Calculated properties

With LDA, we obtain for the Cs<sub>2</sub>TlSb(010) surface (space group P2<sub>1</sub>/m, monoclinic) (film 4.7 angstroms in thickness) a conduction band minimum below the vacuum level of 1.98 eV.
With PBEsol+U+D3(BJ), we obtain for the Li<sub>5</sub>CuO<sub>4</sub>(100) surface (space group P-1, triclinic) (film 9.9 angstroms in thickness) a conduction band minimum below the vacuum level of 3.23 eV.